First-principles data

Formula	Symmetry	Theory	Magnetic moment [μB/atom]
Ca8MnSi2O14	C2, #5	PBE+U	0.12
MnSb2O4	P42/mbc, #135	PBE+U	0.00